Crystal & System & Method & Remark & Mean ICOHP of the intact Mo–Mo back bonds before modification, for surface Mo bonded to 1 F of the added atoms [eV] & Average back-bond ICOHP to Mo after surface modification (unbroken bonds, surface Mo with 1 added F) [eV] \\
\hline
initially bare Mo(110), after adsorbing 3.6 F per nm² & 0.84 nm² cell & r2SCAN+rVV10 & from a provisional projection & -2.27 & -2.18 \\